formula; symmetry; case; method; result
(001)-oriented Ga₂Ca₃O₆ surface; I4/mmm, no. 139; O termination above Ca; r2SCAN meta-GGA; displacement of surface oxygen atoms away from the middle of the slab 0.03 Å
(100)-oriented AlHf₂Ge₃ surface; Amm2, no. 38; half a plane of HfGe₂ termination above HfAlGe; r2SCAN meta-GGA; displacement of surface hafnium atoms away from the middle of the slab -0.12 Å
(10-1)-oriented RuFeO₄ surface; P2₁/c, no. 14; 2 O termination above FeRu; r2SCAN meta-GGA; displacement of surface oxygen atoms away from the middle of the slab 0.07 Å
Ce2Ni5B4; C2/m; (110) surface, ending in B over Ni; r2SCAN meta-GGA; displacement of surface boron atoms away from the middle of the slab -0.50 Å
(100)-oriented GaZn₅Zr₆ surface; Immm, no. 71; GaZn5Zr6 termination above GaZn5Zr6; r2SCAN meta-GGA; "displacement of surface zirconium atoms away from the middle of the slab -0.02 Å; displacement of surface zinc atoms away from the middle of the slab 0.03 Å; displacement of surface gallium atoms away from the middle of the slab 0.23 Å"
(100)-oriented Wadsley–Roth VNb₉O₂₅ surface; -; O termination above Nb (out of NbO), O (out of NbO₂), half a plane of O, NbO (out of NbO₂), O (out of NbO) and O; r2SCAN meta-GGA; displacement of surface oxygen atoms away from the middle of the slab 0.26 Å
Ag2AlF6; P21/c; (011) surface, ending in F over AgF, F and AgF2; r2SCAN meta-GGA; displacement of surface fluorine atoms away from the middle of the slab -0.08 Å
(001)-oriented MgLa₂O₄ surface; I4/mmm, no. 139; O termination above La; r2SCAN meta-GGA; displacement of surface oxygen atoms away from the middle of the slab -0.01 Å
(100)-oriented SnTlPS₄ surface; Pna2₁, no. 33; S termination above S and Tl; r²SCAN+rVV10; displacement of surface sulfur atoms away from the middle of the slab -0.35 Å
(101)-oriented Rh₄ThB₄ surface; P4₂/nmc, no. 137; half a plane of Th₂B₂ termination above Rh; r2SCAN meta-GGA; "displacement of surface thorium atoms away from the middle of the slab -0.17 Å; displacement of surface boron atoms away from the middle of the slab -0.34 Å"
(101)-oriented Ba₂O surface; P4/nmm, no. 129; Ba termination above O; r²SCAN+rVV10; displacement of surface barium atoms away from the middle of the slab 0.08 Å
Er5Ge3C; P63/mcm; (10-11) surface, ending in half a plane of C over Er; r2SCAN meta-GGA; displacement of surface carbon atoms away from the middle of the slab -1.00 Å
(10-1)-oriented C₁₂H₆KN₄O₂S surface; P2₁/m, no. 11; H termination above H, C, half a plane of H, C, H, C, CH and N; r²SCAN+rVV10; displacement of surface hydrogen atoms away from the middle of the slab -0.02 Å
HoCuS2; Pnma; (100) surface, ending in CuS over Ho; r2SCAN meta-GGA; "displacement of surface copper atoms away from the middle of the slab -0.93 Å; displacement of surface sulfur atoms away from the middle of the slab 0.24 Å"
(10-11)-oriented AgPd₂Ba₆ surface; P-31m, no. 162; Ba termination above Ba and Pd; r2SCAN meta-GGA; displacement of surface barium atoms away from the middle of the slab -0.13 Å
(010)-oriented ZnBaGeSe₄ surface; Ama2, no. 40; Se termination above GeSe₂ (out of ZnGeSe₂), Zn (out of ZnGeSe₂), Se and 2 Ba; r²SCAN+rVV10; displacement of surface selenium atoms away from the middle of the slab -0.14 Å
(11-20)-oriented InZnAsTe surface; R3m, no. 160; InZnAsTe termination above InZnAsTe; r²SCAN+rVV10; "displacement of surface arsenic atoms away from the middle of the slab 0.29 Å; displacement of surface zinc atoms away from the middle of the slab -0.48 Å; displacement of surface indium atoms away from the middle of the slab -0.54 Å; displacement of surface tellurium atoms away from the middle of the slab 0.18 Å"
(101)-oriented Ga₂In₂IrCa surface; Pmma, no. 51; half a plane of Ga termination above Ca; r2SCAN meta-GGA; displacement of surface gallium atoms away from the middle of the slab -0.17 Å
(210)-oriented Ga₂Ru₂Mg surface; P4/mbm, no. 127; half a plane of Mg termination above Ga; r2SCAN meta-GGA; displacement of surface magnesium atoms away from the middle of the slab -0.09 Å
(010)-oriented HfSiTe₄ surface; Cmc2₁, no. 36; Te termination above Te and Te; r²SCAN+rVV10; displacement of surface tellurium atoms away from the middle of the slab -0.03 Å
Ta5Se2; I4/mmm; (001) surface, ending in Se over Ta; r²SCAN+rVV10; displacement of surface selenium atoms away from the middle of the slab 0.01 Å
(100)-oriented Ga₄CuNiSc₂ surface; Amm2, no. 38; half a plane of ScCu termination above Ga; r2SCAN meta-GGA; "displacement of surface scandium atoms away from the middle of the slab -0.39 Å; displacement of surface copper atoms away from the middle of the slab -0.38 Å"
(110)-oriented tetragonal Ni₂BaP₄ surface; -; half a plane of Ba termination above 2 P; r2SCAN meta-GGA; displacement of surface barium atoms away from the middle of the slab -0.37 Å
Ca5(AsO4)3F; P-1; (001) surface, ending in CaF over As; r2SCAN meta-GGA; "displacement of surface fluorine atoms away from the middle of the slab -0.03 Å; displacement of surface calcium atoms away from the middle of the slab -0.35 Å"
(001)-oriented Nb₄TaC₅ surface; Immm, no. 71; half a plane of TaC termination above NbC; r2SCAN meta-GGA; "displacement of surface tantalum atoms away from the middle of the slab -0.27 Å; displacement of surface carbon atoms away from the middle of the slab -0.04 Å"
(10-1)-oriented Sc₂GeO₅ surface; C2/c, no. 15; O termination above ScO; r2SCAN meta-GGA; displacement of surface oxygen atoms away from the middle of the slab -0.12 Å
(100)-oriented NiPS surface; P2₁3, no. 198; PS termination above 2 Ni; r2SCAN meta-GGA; "displacement of surface sulfur atoms away from the middle of the slab 0.03 Å; displacement of surface phosphorus atoms away from the middle of the slab 0.01 Å"
(011)-oriented AsPO₄ surface; Pnma, no. 62; As termination above O; r²SCAN+rVV10; displacement of surface arsenic atoms away from the middle of the slab -0.54 Å
(101)-oriented Pd₂YGe₂ surface; I4/mmm, no. 139; half a plane of Y termination above Pd; r2SCAN meta-GGA; displacement of surface yttrium atoms away from the middle of the slab -0.49 Å
(001)-oriented K₄GeP₄S₁₂ surface; C2/c, no. 15; KS termination above 2 S; r²SCAN+rVV10; "displacement of surface sulfur atoms away from the middle of the slab 0.00 Å; displacement of surface potassium atoms away from the middle of the slab -0.27 Å"
(110)-oriented GaPdZnO₄ surface; C2/m, no. 12; half a plane of Pd termination above Zn; r2SCAN meta-GGA; displacement of surface palladium atoms away from the middle of the slab 0.28 Å
(001)-oriented CuCo₂Y₂ surface; Immm, no. 71; Y termination above Co₂Cu; r2SCAN meta-GGA; displacement of surface yttrium atoms away from the middle of the slab -0.09 Å